First-principles data

| formula | symmetry | system | method | density of states within about 0.2 eV of the Fermi level [states/eV per atom] | energy relative to the unstrained cell [meV/atom] | uniaxial stress, positive in tension [GPa] |
|---|---|---|---|---|---|---|
| WPtNi2Al4 | R3m | +2.25% uniaxial strain along [11-20], other dimensions held | r²SCAN | 0.536 | 5.992 | 6.198 |